First-principles data

[HSE06 hybrid DFT] Ca2Br3F (space group Pn-3m): hole mass (harmonic mean over directions) = 0.675 m_e